Simulation summary

Pm-3m TaIr3(110) on R-3m B6P(01-12) was studied in r2SCAN+rVV10, where its shortest distance across the interface equals 2.01 Å and its interface dipole potential equals -0.06 eV. Within r2SCAN+rVV10, Sn(100)/GeSb2Te4(0001) is found to have a shortest distance across the interface of 3.27 Å and an interface dipole potential of -0.18 eV.